formula & space group & system & functional & remark & result \\
\hline
p(2×2) asymmetric-dimer reconstruction of clean Ge(100) & - & B atom (in B2H6; bonded to 4 H) of reacted B2H6 (rearranged), coverage 0.78 × 10¹⁴ cm⁻² & HSE06 ΔSCF on r²SCAN+rVV10 geometries & not checked against measurements; other products may be lower & core-level B 1s binding-energy shift (relative to B bonded to 4 H and B in gaseous B2H6) -3.10 eV \\
the reaction Rh(CH3NC(CH3)NCH2)(CO)2* → Rh(CO)2* + CH3NC(CH3)NCH2* on Al/Rh-terminated RhAl(110) & - & - & harmonic transition-state theory on r²SCAN+rVV10//rev-vdW-DF2 & the same calculation in rev-vdW-DF2 missed its lab check on barriers & log10 of the forward rate constant in s⁻¹ (200 °C) 10.3; log10 of the forward rate constant in s⁻¹ (300 °C) 10.7; log10 of the forward rate constant in s⁻¹ (400 °C) 11.0; log10 of the backward rate constant in s⁻¹ (300 °C, per site at unit coverages) 4.4 \\
MoCl3_ads → MoCl2_ads + Cl_ads on silicon-terminated Mo3Si(110) & - & - & harmonic transition-state theory on r²SCAN+rVV10//rev-vdW-DF2 & the same calculation in rev-vdW-DF2 missed its lab check on barriers; no saddle was found on the path & log10 of the forward rate constant in s⁻¹ (200 °C) 11.0; log10 of the forward rate constant in s⁻¹ (300 °C) 11.5; log10 of the forward rate constant in s⁻¹ (400 °C) 11.9; log10 of the backward rate constant in s⁻¹ (300 °C, per site at unit coverages) 11.2 \\
isolated system of one neutral aluminum atom and one neutral calcium atom & - & energies in the center-of-mass system, collision at zero impact parameter, lowest state found & scalar-relativistic r²SCAN & not checked against measurements & distance of closest approach (at 1000 eV) 0.4255 Å; distance of closest approach (at 3000 eV) 0.2641 Å \\
uncovered (0001) face of ruthenium & - & Cl atom (bonded to Hf, and to 2 Ru of the surface; one of 2 alike) of intact adsorbed HfCp2Cl2, coverage 0.99 × 10¹⁴ cm⁻² & r²SCAN ΔSCF on r²SCAN+rVV10 geometries & its lab check passed, but had no case like this; at best metastable, as a reacted form is lower & core-level Cl 2p3/2 binding energy (from the Fermi level, calibrated to one measured line) 199.22 eV \\
β-Ga2O3 & C2/m & Be_Ga, tetrahedrally coordinated Ga site, charge state -1, free-carrier scattering neglected, defect concentration 1 × 10²⁰ cm⁻³, directionally averaged & r²SCAN + T-matrix and Boltzmann transport & this method missed its lab check on dopants that give free carriers; the defect's scattering is probably a little low; the change in the bonds probably reaches beyond the atoms calculated & lattice thermal conductivity at 300 K (with only the defect's force-constant change) 17.2 W/(m K) \\
TS2 for NH3-assisted Si–O hydrolysis of Si(OSiH3)2F-OSiH3 (SiO2 cluster model) in water & - & 3 further explicit waters, etchant at 1 mol/L, associative path; at this point: 2 H transfers & ωB97M-V/SMD//B3LYP-D4 & - & Si-O Wiberg bond order (bond to the leaving group) 0.68; intrinsic atomic orbital charge on the central Si 1.90 e; intrinsic atomic orbital charge on the leaving O -1.02 e \\
zinc-blende InP & F-43m & V_P-V_In pair, charge +1, spin 1/2, about Cs symmetry, nucleus: P with 3 In at 2.55 to 2.56 Å, with the most spin & HSE06 & the isotropic part lacks core polarization & isotropic ³¹P hyperfine coupling a 288 MHz; axial ³¹P hyperfine coupling b (A∥ = a + 2b) 234 MHz \\
tetragonal P42/nmc HfO2 with In substituting 6.25% of the cation sites and charge-compensating vacancies on 1.56% of the O sites & - & zero pressure, one Hf30In2O63 SQS & r2SCAN & not checked against measurements; the tetragonal cell is distorted, and is tetragonal only on average & calculated band gap (counting any defect levels) 4.1 eV \\
Sc-doped wurtzite GaN with Sc on 8.33% of cation sites & - & (0001) epitaxial film, -3% biaxial strain, alloy modeled by one Ga44Sc4N48 SQS & r²SCAN+rVV10 & - & mean Born effective charge of Ga (perpendicular to c) 2.61 e; mean Born effective charge of Ga (along c) 2.77 e; mean Born effective charge of Sc (perpendicular to c) 3.05 e; mean Born effective charge of Sc (along c) 3.13 e; mean Born effective charge of N (perpendicular to c) -2.64 e; mean Born effective charge of N (along c) -2.80 e \\
amorphous In-Ga-Zn-O (In:Ga:Zn = 3:1:2) & - & O atom (bonded to 2 In and 2 Zn at 2.04 to 2.19 Å), pristine, quenched model 6 & r²SCAN with semicore states & such values missed their lab check; a learned potential made the glass & quadrupole coupling C_Q of ¹⁷O -3.90 MHz \\
gaseous TaI2⁻ & - & triplet, anion of: tantalum diiodide & r²SCAN-D4//ωB97X-D3(BJ) & the singlet is spin-contaminated, so the true gap is probably about twice this; a ground state's spin is unsure & electronic energy of the singlet relative to the triplet -0.01 eV \\
Ga substituting for Al at the Σ5 (210)[001] symmetric tilt grain boundary in fcc Al & - & one Ga atom per 0.18 nm² of boundary, pulled along its normal at 0 K with the lateral lattice held, 32-site bicrystal 4.0 Å across at its narrowest with boundaries 15 Å apart & RPBE & not checked against measurements & change in the ideal tensile strength from the clean boundary's -33.0 % \\
dissociative electron capture by gaseous SiHFI to give SiFI⁻ and atomic hydrogen & - & - & PBE0-D3(BJ)//ωB97X-D3(BJ) & not checked against measurements & thermochemical threshold energy at 0 K 0.73 eV \\
wurtzite GaN & - & O_N-As_N pair, charge +1, atom: O with 4 Ga at 2.00 to 2.03 Å, part of the defect & r²SCAN ΔSCF & such values missed their lab check & core-level O 1s binding-energy shift (relative to O on N's site at charge +1) -0.09 eV; initial-state part of the O 1s shift (relative to O on N's site at charge +1) -0.05 eV; final-state (screening) part of the O 1s shift (relative to O on N's site at charge +1) -0.04 eV \\
the gas-phase dissociative electron attachment e⁻ + MoHCl2 → MoHCl + Cl⁻ & - & - & B2GP-PLYP-D3(BJ)//ωB97X-D3(BJ) & not checked against measurements & thermochemical threshold energy at 0 K 0.46 eV \\
a C vacancy with 4 N in place of 4 Si beside it near the interface of SiO2 on the polar faces of 4H-SiC & - & 3.8 Å into the 4H-SiC from interface 1, the Si face, (0001), of 4H-SiC against SiO2 & HISS & one site in one model; shallow levels aren't counted; includes a wider rearrangement of the stack & stable charge with the Fermi level at the VBM of 4H-SiC 4 e; stable charge with the Fermi level at the CBM of 4H-SiC -1 e \\
gaseous IrMe3 & - & name: trimethyliridium & ωB97M-V without VV10//ωB97X-D3(BJ) & not checked against measurements & mean static electronic polarizability 12.7 Å³ \\
amorphous In-Ga-Zn oxide (In:Ga:Zn = 5:1:6) & - & O atom (neighbours Zn at 1.89 Å (which has 4 O), Zn at 1.91 Å (4 O), Zn at 2.07 Å (3 O), In at 2.21 Å (7 O); 2.88 Å from the defect) at an O vacancy (charge 0; the missing O was bonded to 1 In and 3 Zn; nearest metals In at 1.5 Å, Zn at 1.5 Å, Zn at 2.4 Å, Zn at 2.9 Å and In at 3.5 Å) & LAK on r²SCAN geometries & such values missed their lab check; a learned potential made the glass; it may ionize in a larger cell; the sign means little, as η is near 1 & quadrupole coupling C_Q of ¹⁷O 2.45 MHz; field-gradient asymmetry η 0.88 \\
wurtzite GaN co-doped with Sr (16.7% of cation sites) and Ge (16.7% of cation sites) & - & zero pressure, one Ga32Sr8Ge8N48 SQS & PBEsol & not checked against measurements & lattice constant a 3.301 Å; lattice constant c 5.341 Å \\
amorphous Al2O3 with 7.2 OH/nm² & - & reaction B2H6 → B2H6* (in which its B-H bond parts), 10 Pa gas pressure, 1.11 nm² cell & transition-state theory on optB88-vdW//r²SCAN+rVV10 & r2SCAN+rVV10 missed its lab check on sticking probabilities; includes a surface proton's move; one patch of a glass that a learned potential made; other bonds change too; the product can fall back, so it assumes a further step that takes 1 s; the slab has a lower form; with estimated vibrations & log10 of the net rate per site in s⁻¹, ignoring competing reactions (150 °C) -0.5; log10 of the net rate per site in s⁻¹, ignoring competing reactions (250 °C) -2.7; log10 of the net rate per site in s⁻¹, ignoring competing reactions (350 °C) -4.3; log10 of the net rate per site in s⁻¹, ignoring competing reactions (450 °C) -5.4 \\
HI* on Co/Si-terminated CoSi2(110) & - & - & detailed balance with unit sticking on optB88-vdW//rev-vdW-DF2 & the same calculation in rev-vdW-DF2 missed its lab check on binding energies; some starts fell apart, so it may be short-lived & log10 of the desorption rate constant in s⁻¹ (200 °C) 9.1; log10 of the desorption rate constant in s⁻¹ (300 °C) 9.9; log10 of the desorption rate constant in s⁻¹ (400 °C) 10.6 \\
gaseous GaClBr2⁺ & - & doublet, cation of: dibromochlorogallium & ωB97X-D3(BJ) & - & Hirshfeld charge on the Ga atom 0.62 e; Hirshfeld charge on the Cl atom -0.01 e; Hirshfeld charge on each Br atom 0.20 e; Hirshfeld spin population on the Ga atom 0.01; Hirshfeld spin population on the Cl atom 0.00; Hirshfeld spin population on each Br atom 0.50 \\
TiN & Fm-3m & in biaxial tension in (100), equal strains in the plane, free along its normal & r2SCAN & - & volume change (at 0.8% biaxial strain) 1.3 %; volume change (at 2% biaxial strain) 3.2 %; volume change (at 4% biaxial strain) 6.4 % \\
hydrogen at the coincidence-lattice interface of copper (111) with the tantalum-terminated (0001) face of WC-type TaN & - & solute coverage 1 atom per 0.66 nm², 4:3 coincidence cell, 30° rotation, TaN strained -0.6% and -0.6% & r2SCAN & this method missed its lab check; an idealized interface, with no sites tried inside the TaN; the host has moments that may be an artifact; the conductor would break within itself first & Rice-Wang change in the work of separation per solute atom (negative if embrittling) (solute on the Cu fracture surface) -0.15 eV; change in the work of separation per area (solute on the Cu fracture surface) -0.04 J/m² \\
In-doped wurtzite GaN with In on 33.3% of cation sites & - & (0001) epitaxial film, -2% biaxial strain, alloy modeled by one Ga32In16N48 SQS & r2SCAN & not checked against measurements & static permittivity perpendicular to c (at fixed strain) 10.22; static permittivity along c (at fixed strain) 11.65 \\
reactant complex of the gas-phase oxidative addition Rh(EtCp)(CO) + HCl → RhH(EtCp)Cl(CO) & - & S = 0 & ωB97M-V//ωB97X-D3(BJ) & not checked against measurements & enthalpy at 298 K relative to the separated reactants -62.3 kJ/mol \\
gaseous TaH5 & - & name: tantalum pentahydride & ωB97M-V without VV10//ωB97X-D3(BJ) & not checked against measurements & mean static electronic polarizability 7.36 Å³ \\
bare C54-TiSi2(001) & - & surface Ti atom (bonded to 8 Si, and to Cl and Al of the adsorbate; 0.1 Å above the adsorbate-free surface's top heavy atom) beside intact adsorbed AlCl3, coverage 0.64 per nm² & RPBE ΔSCF on r²SCAN+rVV10 geometries & its lab check passed, but had no case like this; the thin slab distorts; the surface is metastable, as it has a lower form; its calibration, in a metal, may not carry over; at best metastable, as a reacted form is lower; a bond of the surface opens & core-level Ti 2p3/2 binding energy (from the Fermi level, calibrated to one measured line) 454.16 eV \\
diamond cubic Si & Fd-3m & Bi on Si's site next to interstitial N, charge +2, Cs symmetry, local vibrational mode: the highest of 3 & HSE06 at r²SCAN's lattice & - & harmonic wavenumber (64-site cell, one k-point) 891 cm-1 \\
[SbCl3(OH)]⁻(aq) & - & singlet, see-saw structure & B3LYP-D4/C-PCM with no outer waters & - & O-H bond length of the most positive H 0.974 Å; zero-point energy 40.4 kJ/mol; coordination number of Sb 4 \\
HfSiO4 glass & - & one Ar atom, single-cell bottleneck in a ring containing 3 hafnium, 4 silicon and 7 oxygen atoms, center-to-nearest-atom distance 1.96 Å in the pristine glass, closest approach 2.47 Å between Ar and O & r²SCAN+rVV10 & not checked against measurements; a learned potential made the glass; bonds of the glass change & barrier to permeation (highest point of the easiest path through the glass, relative to the free gas) 2.02 eV; barrier to diffusion (highest point of the easiest path through the glass, relative to the lowest site) 2.00 eV; zero-point correction to the barrier to permeation 0.03 eV \\